Compound	Symmetry	Case	Functional	Remark	Highest zone-center phonon [cm-1]
Cs₂H₂SSe	Pm	on the lattice of Rb2H2SSe	DFT (PBEsol)	without LO-TO splitting	2563
CaBeSi₂N₄	I4̄	-	r²SCAN+D4	without LO-TO splitting	900